Calculated properties

We ran HSE06 on rhombohedral B₆Ge (R3̄m) (remark: without LO-TO splitting) and found that its top zone-centre optical mode is 1008 1/cm. When AgCu2AsTe4 (I-42m) (-1.6% biaxial strain in the (001) plane) is calculated with r2SCAN (remark: without LO-TO splitting), the top zone-centre optical mode is 196 1/cm.